Calculated properties

Compound, Case, Method, Remark, Overall reaction energy per atom removed [eV]
α-AlF3(01-12) at its fivefold site, "reaction Al* + 3 F* + 2 N2H4(g) → Al vacancy + AlF3(N2H4)2(g) at a top Al atom (originally bonded to 5 F), 1.92 nm² cell", ωB97M-V//r²SCAN+rVV10, not checked against measurements, 2.61